Calculated properties

Ru₄Pt₅Pb (#65) by PBE -> net magnetization 0.0 μB/atom
TiTaMoB₆ (#187) by r²SCAN -> net magnetization 0.0 μB/atom